Calculated properties

LDA gives Ti4VPd3 [P4/mmm] a density of states within about 0.2 eV of the Fermi energy of 1.200 states/eV per atom.